Mn4FePtNi4 [P4/m], (110) surface, 14.1 Å film; DFT-HSE06; calculated bandgap: 0.00 eV
Cs4Co2Se3SF2 [Cm]; DFT-HSE06; calculated bandgap: 1.85 eV
Rh3Pt7(100) slab [C2/m], slab thickness = 6.9 Å; DFT-PBEsol; calculated bandgap: 0.00 eV
Rb2NaRhCl6(11-20) slab [P-3m1], slab thickness = 10.4 Å; DFT-HSE06; calculated bandgap: 3.19 eV